{"compound": "FeCoSeTe", "space_group": "Pmm2", "system": "nanosheet, 1L", "method": "rev-vdW-DF2", "remark": "doubtful", "work function [eV]": 4.00}